Calculated properties

r²SCAN+rVV10 with HSE06 band edges gives monoclinic Cu₂SiS₃(010) deposited on α-Bi₂Ti₄O₁₁(100) a valence offset (film less substrate) of 1.95 eV and a conduction offset (film less substrate) of 0.90 eV.
r²SCAN predicts that crystalline Cu₃Mo deposited on a-Al₂O₃, interfacial oxygen 2 nm⁻² (remark: a learned potential made the glass; this method failed its lab check) has an effective work function of 4.653 eV.
dielectric-dependent PBE0 gives amorphous Sc0.8Al0.2O1.5 on GaN (remark: a learned potential made the glass) a calculated insulator gap of 6.037 eV.
r²SCAN+rVV10 gives Pm-3m HoHg(100) on Pnma Bi2S3(100) a shortest distance across of 2.67 Å and an interface dipole of 0.08 eV.
r²SCAN+rVV10 gives Pnma LaYO3(100) on P-6m2 WC(10-10) (remark: this method missed its lab check) an electronic permittivity of the film along the normal of 4.32.
r²SCAN+rVV10 gives tetragonal SnF₄(001)/chalcopyrite CuAlTe₂(110) a work of separation of 0.62 J/m², a shortest distance across of 1.67 Å and an interface dipole of 2.28 eV.
r²SCAN+rVV10 gives hexagonal TaB₂(101̄2)/cubic V₃Ge(100) a work of separation of 4.41 J/m², a shortest distance across of 2.12 Å and a contact potential of 0.54 eV.
r²SCAN+rVV10 gives orthorhombic AlGaN₂(010) [wurtzite (10-10)]/α-GaF₃(011̄2) a work of separation of 1.04 J/m², a shortest distance across of 1.90 Å and an interface dipole of -2.77 eV.
r²SCAN+rVV10 predicts that cubic AlAs(110)/tetragonal ZnSiAs₂(110), lattice match 2 has a work of separation of 1.84 J/m², a shortest distance across of 2.38 Å and an interface dipole of -0.14 eV.
r²SCAN+rVV10 with HSE06 band edges gives cubic ZrRu(110)/orthorhombic Si₂N₂O(010) (remark: this method failed a lab check: a barrier's change between two metals on one substrate) an electron barrier of 3.27 eV and a hole barrier of 3.38 eV.
r²SCAN+rVV10 predicts that Fm-3m TaC(100) on Pm-3m VRh3(110) has a work of separation of 3.45 J/m², a shortest distance across of 2.06 Å and a contact potential of -0.63 eV.
r²SCAN+rVV10 gives cubic GaP(110)/tetragonal Ga₂AsP(112) [zincblende (110)], lattice match 2 a work of separation of 1.99 J/m², a shortest distance across of 2.36 Å and an interface dipole of 0.03 eV.
r²SCAN+rVV10 gives Pnma Ni2Si(001) on P21/m HfS3(001) a shortest distance across of 2.20 Å and an interface dipole of 0.10 eV.
r²SCAN with HSE06 band edges gives ScIr₂/ZnTe(110) (remark: this method failed its lab check) an electron barrier of 0.79 eV and a hole barrier of 1.17 eV.
HSE06+SOC predicts that the Ge/AlAs₀.₉₃₇₅P₀.₀₆₂₅ interface grown on Ge(110) (remark: this method failed a lab check: barrier for electrons) has an electron barrier from the first layer into the second of -0.025 eV.
r²SCAN+rVV10 with HSE06 band edges gives NiAs-type RhTe(101̄0)/tetragonal MgSiAs₂(101) (remark: this method failed a lab check: a barrier's change between two metals on one substrate) an electron barrier of 0.79 eV and a hole barrier of 0.97 eV.
r²SCAN gives NiAl/CdZnTe₂(110) an interface energy of 1.32 J/m².
r²SCAN+rVV10 gives ferroelectric orthorhombic HfO₂(100)/cubic TaC(100) (remark: an idealized interface; this method failed its lab check) an inverse interface capacitance with frozen ions of 0.4 m²/F and an added equivalent oxide thickness with frozen ions of 0.1 Å.
a dielectric-dependent hybrid+SOC predicts that the KTaO₃/SrSn₀.₇₅Ti₀.₂₅O₃ interface grown on KTaO₃(001) has a hole barrier from the first layer into the second of 0.161 eV, a calculated first layer's gap of 3.775 eV and a calculated second layer's gap of 5.242 eV.
r²SCAN+rVV10 gives Fm-3m Mg2Ge(110) on Pnma YScO3(100) a work of separation of 1.23 J/m², a shortest distance across of 1.99 Å and an interface dipole of 1.17 eV.
a dielectric-dependent hybrid+SOC predicts that the KNbO₃/KTa₀.₂₅Nb₀.₇₅O₃ interface grown on KNbO₃(001) (remark: this method failed a lab check: barrier for electrons) has an electron barrier from the first layer into the second of 0.081 eV.
r²SCAN+rVV10 gives Cmcm HfGe2(010) on I4/mmm TiAl3(001) a work of separation of 4.07 J/m², a shortest distance across of 2.74 Å and a contact potential of 0.83 eV.
r²SCAN with HSE06 band edges gives largely disordered Tl₃Mo deposited on a-ZrO₂, interfacial oxygen 7 nm⁻² (remark: a learned potential made the glass; doubtful) a hole barrier of 3.323 eV.
r²SCAN+rVV10 with HSE06 band edges predicts that monoclinic La₂SiO₅(100) deposited on orthorhombic Si₂CN₄(100) has a valence offset (film less substrate) of 0.06 eV and a conduction offset (film less substrate) of 0.54 eV.
HSE06+SOC predicts that the Ge/In₀.₅₆₂₅Ga₀.₄₃₇₅P₀.₈₇₅Sb₀.₁₂₅ interface grown on GaAs(110) has a hole barrier from the first layer into the second of 0.548 eV, a calculated first layer's gap of 0.711 eV and a calculated second layer's gap of 1.400 eV.
r²SCAN with hybrid band edges gives a-Al₀.₇Si₀.₃O₀.₃₇N₀.₈₆/4H-SiC (remark: a learned potential made the glass) a hole barrier of 0.757 eV.
r²SCAN+rVV10 with HSE06 band edges gives hexagonal Tc(0001)/monoclinic Ta₂O₅(100) (remark: this method failed a lab check: a barrier's change between two metals on one substrate) an electron barrier of 0.58 eV and a hole barrier of 4.10 eV.
r²SCAN+rVV10 with HSE06 band edges predicts that rhombohedral CaSnF₆(011̄2) deposited on tetragonal HgCdTe₂(100) [zincblende (110)] has a valence offset (film less substrate) of -6.19 eV and a conduction offset (film less substrate) of 1.35 eV.
r²SCAN+rVV10 with HSE06 band edges gives rhombohedral AlF₃(011̄2) deposited on HfO₂(001) (Pbca) a valence offset (film less substrate) of -3.32 eV and a conduction offset (film less substrate) of 1.42 eV.
r²SCAN+rVV10 predicts that P4/nmm PrOCl(001) on I4/mmm Bi2O2Se(103) has a work of separation of 0.50 J/m², a shortest distance across of 2.92 Å and an interface dipole of 0.50 eV.
HSE06+SOC predicts that the AlAs₀.₅Sb₀.₅/GaAs₀.₅Sb₀.₅ interface grown on InP(001) has an electron barrier from the first layer into the second of -0.377 eV, a hole barrier from the first layer into the second of -0.448 eV, a calculated first layer's gap of 1.566 eV and a calculated second layer's gap of 0.741 eV.
r²SCAN+rVV10 with HSE06 band edges predicts that trigonal CaI₂(0001) deposited on B1 MgO(100) has a valence offset (film less substrate) of -0.49 eV and a conduction offset (film less substrate) of -2.91 eV.